Calculated properties

formula, case, functional, remark, result
V_Si(H)_3 complex in the near-interface region of Si2N2O on Si(001), 3.5 Å into the Si from interface 1, hybrid DFT (HSE06), one site in one model; this method missed its lab check, "isotropic Si-29 hyperfine coupling constant of the atom with the largest spin density, charge state 0 -243.1 MHz"
"a 3-atom W cluster on Si(111), with one CH3 on each top Si atom", "lowest form found, unreacted with the surface", DFT (PBEsol), the same calculation in r2SCAN+rVV10 missed its lab check; the intact adatom is only metastable; rests on an intact structure that is metastable against reacting with the surface, binding energy per atom relative to isolated adatoms (positive = bound) 3.71 eV; energy cost of splitting off one atom as an isolated adatom 5.45 eV
TS of the protolysis RuCl2(CO)3(g) + N2H4(g) → Ru(NH2NH)Cl(CO)3(g) + HCl(g), "singlet path, step 2 of 2", ωB97X-D3(BJ), -, Ru-Cl internuclear distance for the bond broken in going from reactants to products 4.24 Å; MBO(Ru–Cl) for the bond broken during the reaction 0.00; H-N internuclear distance for the bond broken in going from reactants to products 2.43 Å; MBO(H–N) for the bond broken during the reaction 0.00; Ru-N bond distance (bond that forms during the reaction) 2.06 Å; Mayer bond order of the Ru–N bond formed in the reaction 1.28
one adsorbed antimony atom at a step with a triangular microfacet (B type) on the (0001) surface of titanium, -, RPBE, the same calculation in r2SCAN+rVV10 missed its lab check on barriers, "energy barrier for adatom hops across the upper terrace 0.050 eV; hopping activation energy along the base of the step 0.264 eV; interlayer hopping barrier Ea, upper step edge → lower terrace 0.884 eV; ESB for a descending hop (descent transition state relative to terrace transition state) 0.780 eV; descent saddle-point energy for the exchange mechanism, relative to the upper-edge adsorption site 0.059 eV; ESB for descent by exchange (descent transition state relative to terrace transition state) -0.045 eV"
hydroxylated bixbyite In2O3(111) with 3.4 bridging OH/nm², "reaction O-H* + ZrCp(NMe2)3 → O-Zr(C5H5)(NMe2)2* + HNMe2 (first ligand exchange), 1.78 nm² cell", r2SCAN+rVV10, "this method missed its lab check on barriers; a barrierless path may exist; the path ends above the lowest product, and the step's own rise may be far lower", "overall activation energy, largest rise from any state to a later one, with desorption included 0.96 eV"
diamond (C), "(O_C–Mg_C) defect complex, charge +2, spin 1, about C3v symmetry, nucleus: C with 4 C at 1.53 to 1.54 Å, 3.71 Å from the atom with the most spin, mean of 6 alike", PBEsol on HSE06 geometries, -, ¹³C isotropic hyperfine parameter a_iso 2.11 MHz; ¹³C anisotropic hyperfine parameter b (A∥ = a + 2b) 0.89 MHz; atomic spin population (Voronoi partitioning) 0.011 electrons
fifth transition state in the aqueous cleavage of the Ge-N bond of GeF3-NHGe(OH)3 (a cluster model of the oxidised surface of a nitride of Ge) by H3PO4, "3 further explicit waters, etchant at 1 mol/L, associative path; at this point: Ge-N breaks", B3LYP-D4/C-PCM, -, r(Ge–N_leaving) 3.161 Å; magnitude of the unstable-mode frequency 41 cm-1
the gas-phase dissociative electron attachment e⁻ + Fe(CO)4(PMe3) → Fe(CO)4⁻ + PMe3, -, ωB97M-V//ωB97X-D3(BJ), not checked against measurements; the double hybrid and the other functionals disagree, thermodynamic threshold (T = 0 K) -0.07 eV